Simulation summary

With DFT (r2SCAN), we obtain for amorphous Ta–Au–Ti (56 at.% Ta, 35 at.% Au and 9 at.% Ti) (remark: a learned potential made the glass; some cells are partly ordered; this method failed its lab check) a total thermal conductivity (T = 100 K) of 1.76 W/m-K, a total thermal conductivity (T = 150 K) of 2.50 W/m-K, a total thermal conductivity (T = 200 K) of 3.23 W/m-K, a total thermal conductivity (T = 250 K) of 3.95 W/m-K, a total thermal conductivity (T = 400 K) of 6.14 W/m-K and a total thermal conductivity (T = 500 K) of 7.62 W/m-K.
With DFT (r2SCAN), we obtain for amorphous W57Ti35Zn8 (remark: a learned potential made the glass; some cells are partly ordered; this method failed its lab check) a total thermal conductivity (T = 100 K) of 1.97 W/m-K, a total thermal conductivity (T = 150 K) of 2.81 W/m-K, a total thermal conductivity (T = 200 K) of 3.60 W/m-K, a total thermal conductivity (T = 250 K) of 4.39 W/m-K, a total thermal conductivity (T = 400 K) of 6.73 W/m-K and a total thermal conductivity (T = 500 K) of 8.32 W/m-K.
With DFT (r2SCAN), we obtain for amorphous Zr–Nb (79 at.% Zr and 21 at.% Nb) (remark: a learned potential made the glass; some cells are partly ordered; this method failed its lab check) a total thermal conductivity (T = 100 K) of 2.31 W/m-K, a total thermal conductivity (T = 150 K) of 3.27 W/m-K, a total thermal conductivity (T = 200 K) of 4.19 W/m-K, a total thermal conductivity (T = 250 K) of 5.11 W/m-K, a total thermal conductivity (T = 400 K) of 7.90 W/m-K and a total thermal conductivity (T = 500 K) of 9.78 W/m-K.
With DFT (r2SCAN), we obtain for amorphous Ta–N (65 at.% Ta and 35 at.% N) (remark: a learned potential made the glass; some cells are partly ordered; this method failed its lab check) a total thermal conductivity (T = 100 K) of 1.46 W/m-K, a total thermal conductivity (T = 150 K) of 2.04 W/m-K, a total thermal conductivity (T = 200 K) of 2.59 W/m-K, a total thermal conductivity (T = 250 K) of 3.12 W/m-K, a total thermal conductivity (T = 400 K) of 4.67 W/m-K and a total thermal conductivity (T = 500 K) of 5.71 W/m-K.
Calculations on amorphous Al–Y–Ni (75 at.% Al, 13.3 at.% Y and 11.7 at.% Ni) with DFT (r2SCAN) (remark: a learned potential made the glass; this method failed its lab check) yield a total thermal conductivity (T = 600 K) of 13.1 W/m-K.
Calculations on amorphous Zr–W–Cu–Si (65 at.% Zr, 14 at.% W, 12 at.% Cu and 9 at.% Si) with DFT (r2SCAN) (remark: a learned potential made the glass; this method failed its lab check) yield a total thermal conductivity (T = 100 K) of 1.85 W/m-K, a total thermal conductivity (T = 150 K) of 2.63 W/m-K, a total thermal conductivity (T = 200 K) of 3.38 W/m-K, a total thermal conductivity (T = 250 K) of 4.12 W/m-K, a total thermal conductivity (T = 400 K) of 6.35 W/m-K and a total thermal conductivity (T = 500 K) of 7.87 W/m-K.
With DFT (r2SCAN), we obtain for amorphous Mo–Ti–Nb–P (58 at.% Mo, 16 at.% Ti, 12 at.% Nb and 14 at.% P) (remark: a learned potential made the glass; this method failed its lab check) a total thermal conductivity (T = 600 K) of 11.2 W/m-K.
Calculations on amorphous AlY (atomic ratio Al:Y = 90:10) with DFT (r2SCAN) (remark: a learned potential made the glass; some cells are partly ordered; this method failed its lab check) yield a total thermal conductivity (T = 100 K) of 4.92 W/m-K, a total thermal conductivity (T = 150 K) of 7.24 W/m-K, a total thermal conductivity (T = 200 K) of 9.45 W/m-K, a total thermal conductivity (T = 250 K) of 11.6 W/m-K, a total thermal conductivity (T = 400 K) of 17.9 W/m-K and a total thermal conductivity (T = 500 K) of 22.0 W/m-K.
With DFT (r2SCAN), we obtain for amorphous Zr–Y (51 at.% Zr and 49 at.% Y) (remark: a learned potential made the glass; some cells are partly ordered; this method failed its lab check) a total thermal conductivity (T = 100 K) of 1.60 W/m-K, a total thermal conductivity (T = 150 K) of 2.23 W/m-K, a total thermal conductivity (T = 200 K) of 2.84 W/m-K, a total thermal conductivity (T = 250 K) of 3.45 W/m-K, a total thermal conductivity (T = 400 K) of 5.31 W/m-K and a total thermal conductivity (T = 500 K) of 6.59 W/m-K.